Computed values

Q: What does transition-state theory on RPBE with r2SCAN+rVV10's prefactor give for a single Cu adatom on 0.25 ML I/Cu(111) (remark: not checked against measurements; the added element's arrangement is assumed)?
A: The jump rate per path along the easiest diffusion direction at 25 °C is 1.8e+10 s⁻¹ and the jump rate per path along the easiest diffusion direction at 100 °C is 4.6e+10 s⁻¹.